## Cu4Si4Y2Zr (Immm)
r2SCAN results
imaginary part of the interband dielectric function at 3 eV: 15
imaginary part of the interband dielectric function at 5 eV: 11

## Ga9Hf2Y (P4/mmm)
r2SCAN results
imaginary part of the interband dielectric function at 3 eV: 17
imaginary part of the interband dielectric function at 5 eV: 10

## AuLa2P3Pt4 (P-4m2)
r2SCAN results
imaginary part of the interband dielectric function at 0.5 eV: 58
imaginary part of the interband dielectric function at 0.75 eV: 27
imaginary part of the interband dielectric function at 1 eV: 22
imaginary part of the interband dielectric function at 1.25 eV: 19
imaginary part of the interband dielectric function at 1.5 eV: 13
imaginary part of the interband dielectric function at 2 eV: 16

## CuGe (P6_3/mmc)
r2SCAN results
imaginary part of the interband dielectric function at 3 eV: 5.7
imaginary part of the interband dielectric function at 5 eV: 6.3

## Al2Ni3Ti (P4/mmm)
r2SCAN results
imaginary part of the interband dielectric function at 3 eV: 14
imaginary part of the interband dielectric function at 5 eV: 11

## Ga3Ir2RhTi3 (P-62m)
r2SCAN results
imaginary part of the interband dielectric function at 3 eV: 15
imaginary part of the interband dielectric function at 5 eV: 14

## PdSmTl (P-62m)
r2SCAN results
imaginary part of the interband dielectric function at 0.5 eV: 50
imaginary part of the interband dielectric function at 0.75 eV: 32
imaginary part of the interband dielectric function at 1 eV: 29
imaginary part of the interband dielectric function at 1.25 eV: 24
imaginary part of the interband dielectric function at 1.5 eV: 23
imaginary part of the interband dielectric function at 2 eV: 22

## ScCuGa2 (Pnma)
r2SCAN results
imaginary part of the interband dielectric function at 0.5 eV: 31
imaginary part of the interband dielectric function at 0.75 eV: 31
imaginary part of the interband dielectric function at 1 eV: 29
imaginary part of the interband dielectric function at 1.25 eV: 27
imaginary part of the interband dielectric function at 1.5 eV: 31
imaginary part of the interband dielectric function at 2 eV: 32

## filled skutterudite BaOs4Sb12
r2SCAN results
imaginary part of the interband dielectric function at 0.5 eV: 22
imaginary part of the interband dielectric function at 0.75 eV: 7.2
imaginary part of the interband dielectric function at 1 eV: 6.8
imaginary part of the interband dielectric function at 1.25 eV: 6.4
imaginary part of the interband dielectric function at 1.5 eV: 3.0
imaginary part of the interband dielectric function at 2 eV: 11

## PdRhScSn (F-43m)
r2SCAN results
imaginary part of the interband dielectric function at 3 eV: 15
imaginary part of the interband dielectric function at 5 eV: 12

## TmZn (Pm-3m)
r2SCAN results
imaginary part of the interband dielectric function at 0.5 eV: 7.1
imaginary part of the interband dielectric function at 0.75 eV: 9.2
imaginary part of the interband dielectric function at 1 eV: 11
imaginary part of the interband dielectric function at 1.25 eV: 19
imaginary part of the interband dielectric function at 1.5 eV: 19
imaginary part of the interband dielectric function at 2 eV: 18

## Sn3Zr (Cmcm)
r2SCAN results
imaginary part of the interband dielectric function at 0.5 eV: 103
imaginary part of the interband dielectric function at 0.75 eV: 55
imaginary part of the interband dielectric function at 1 eV: 43
imaginary part of the interband dielectric function at 1.25 eV: 37
imaginary part of the interband dielectric function at 1.5 eV: 33
imaginary part of the interband dielectric function at 2 eV: 32

## AsBa2Ge3Pd4 (P-4m2)
r2SCAN results
imaginary part of the interband dielectric function at 3 eV: 6.6
imaginary part of the interband dielectric function at 5 eV: 8.1

## Mg2GeBi (R3m)
r2SCAN+rVV10 results
imaginary part of the interband dielectric function at 3 eV: 21
imaginary part of the interband dielectric function at 5 eV: 6.5

## Cu2LiP2Sm (P-3m1)
r2SCAN results
imaginary part of the interband dielectric function at 3 eV: 13
imaginary part of the interband dielectric function at 5 eV: 9.6

## C2Fe2Sr (I4/mmm)
r2SCAN results
imaginary part of the interband dielectric function at 3 eV: 6.5
imaginary part of the interband dielectric function at 5 eV: 8.2

## C2GaMo2Ti (P6_3/mmc)
r2SCAN results
imaginary part of the interband dielectric function at 3 eV: 17
imaginary part of the interband dielectric function at 5 eV: 13

## Tc6PdPt (P-6m2)
r2SCAN results
imaginary part of the interband dielectric function at 3 eV: 39
imaginary part of the interband dielectric function at 5 eV: 10

## AlLa2Pt4Sn3 (P-4m2)
r2SCAN results
imaginary part of the interband dielectric function at 3 eV: 7.5
imaginary part of the interband dielectric function at 5 eV: 7.9

## CuPtSi2Y (P4/nmm)
r2SCAN results
imaginary part of the interband dielectric function at 0.5 eV: 48
imaginary part of the interband dielectric function at 0.75 eV: 30
imaginary part of the interband dielectric function at 1 eV: 17
imaginary part of the interband dielectric function at 1.25 eV: 15
imaginary part of the interband dielectric function at 1.5 eV: 14
imaginary part of the interband dielectric function at 2 eV: 12

## HfTi2B6 (P6/mmm)
r2SCAN results
imaginary part of the interband dielectric function at 3 eV: 13
imaginary part of the interband dielectric function at 5 eV: 9.1

## YPd2Sb2 (P4/nmm)
r2SCAN results
imaginary part of the interband dielectric function at 0.5 eV: 62
imaginary part of the interband dielectric function at 0.75 eV: 39
imaginary part of the interband dielectric function at 1 eV: 24
imaginary part of the interband dielectric function at 1.25 eV: 26
imaginary part of the interband dielectric function at 1.5 eV: 19
imaginary part of the interband dielectric function at 2 eV: 20

## Ir2Mg3PdY3 (P-62m)
r2SCAN results
imaginary part of the interband dielectric function at 0.5 eV: 66
imaginary part of the interband dielectric function at 0.75 eV: 55
imaginary part of the interband dielectric function at 1 eV: 44
imaginary part of the interband dielectric function at 1.25 eV: 35
imaginary part of the interband dielectric function at 1.5 eV: 29
imaginary part of the interband dielectric function at 2 eV: 18

## CsSbTe3Zn (Cmcm)
r2SCAN+rVV10 results
imaginary part of the interband dielectric function at 3 eV: 12
imaginary part of the interband dielectric function at 5 eV: 5.8

## HfMnRu2 (Fm-3m)
r2SCAN results
imaginary part of the interband dielectric function at 0.5 eV: 92
imaginary part of the interband dielectric function at 0.75 eV: 66
imaginary part of the interband dielectric function at 1 eV: 56
imaginary part of the interband dielectric function at 1.25 eV: 41
imaginary part of the interband dielectric function at 1.5 eV: 26
imaginary part of the interband dielectric function at 2 eV: 20

## PtRh6Ru (P4/mmm)
r2SCAN results
imaginary part of the interband dielectric function at 0.5 eV: 222
imaginary part of the interband dielectric function at 0.75 eV: 116
imaginary part of the interband dielectric function at 1 eV: 69
imaginary part of the interband dielectric function at 1.25 eV: 54
imaginary part of the interband dielectric function at 1.5 eV: 47
imaginary part of the interband dielectric function at 2 eV: 31

## AlCu4Ge3La2 (P-4m2)
r2SCAN results
imaginary part of the interband dielectric function at 0.5 eV: 64
imaginary part of the interband dielectric function at 0.75 eV: 31
imaginary part of the interband dielectric function at 1 eV: 20
imaginary part of the interband dielectric function at 1.25 eV: 14
imaginary part of the interband dielectric function at 1.5 eV: 15
imaginary part of the interband dielectric function at 2 eV: 17

## Cu3LaO4 (Pm-3n)
r2SCAN+U results
imaginary part of the interband dielectric function at 3 eV: 3.2
imaginary part of the interband dielectric function at 5 eV: 4.7

## GeInN2Zr4 (P-6m2)
r2SCAN results
imaginary part of the interband dielectric function at 3 eV: 14
imaginary part of the interband dielectric function at 5 eV: 7.4

## InPd3Ti2 (P-3m1)
r2SCAN results
imaginary part of the interband dielectric function at 0.5 eV: 97
imaginary part of the interband dielectric function at 0.75 eV: 50
imaginary part of the interband dielectric function at 1 eV: 29
imaginary part of the interband dielectric function at 1.25 eV: 24
imaginary part of the interband dielectric function at 1.5 eV: 20
imaginary part of the interband dielectric function at 2 eV: 14

## Ag6Ca12In (Im-3)
r2SCAN results
imaginary part of the interband dielectric function at 3 eV: 4.0
imaginary part of the interband dielectric function at 5 eV: 2.6

## MnRh3 (Pm-3m)
r2SCAN results
imaginary part of the interband dielectric function at 3 eV: 19
imaginary part of the interband dielectric function at 5 eV: 5.2